Calculations on zirconium-site titanium in Zr2MoB6 (P6/mmm) (1 out of 12) with PBEsol (remark: doubtful: the cells may be in different spin or electronic states, so their differences needn't come from the stated change) yield a total magnetization of the cell of 2.505 μ_B. Calculations on indium-site lithium in corundum-type In2O3 (25% Li doping) with PBEsol yield a total magnetization of the cell of 2 μ_B and a largest on-site spin moment of 0.369 μ_B. Calculations on nickel-site aluminum in 2H-BaNiO3 (P6_3/mmc) (1 out of 6) with r2SCAN yield a total magnetization of the cell of 1 μ_B and a largest on-site spin moment of 0.070 μ_B. With PBEsol, we obtain for a neutral vacant oxygen site (next to 2 Ni and 2 Ti) in NiTi2O5 (Cmcm) (supercell of 48 atoms) a total magnetization of the cell of 10 μ_B and a largest on-site spin moment of 1.476 μ_B. With r2SCAN, we obtain for a neutral vacant lithium site in Li2RhO2F (P-3m1) (supercell of 54 atoms) a total magnetization of the cell of 1 μ_B and a largest on-site spin moment of 0.102 μ_B. Calculations on a neutral vacant indium site (site 2 of 4) in ordered In0.8Al0.2P0.8Sb0.2 (Cm) (supercell of 30 atoms) with HSE06 (remark: doubtful) yield a total magnetization of the cell of 1 μ_B. Calculations on gallium-site palladium in 2H-GaAs (1 out of 18) with PBEsol (remark: doubtful) yield a total magnetization of the cell of 0.208 μ_B and a largest on-site spin moment of 0.043 μ_B. With PBEsol, we obtain for the neutral calcium self-interstitial in Ca2VMnO7 (Cm) (supercell of 33 atoms) a total magnetization of the cell of 8 μ_B and a largest on-site spin moment of 2.173 μ_B.